1. amorphous Sb37Ge14S49: r²SCAN+rVV10 (remark: a learned potential made the glass; this method failed its lab check; its conductivities tend to be low) Allen-Feldman thermal conductivity (600 K) 0.176 W/(m K)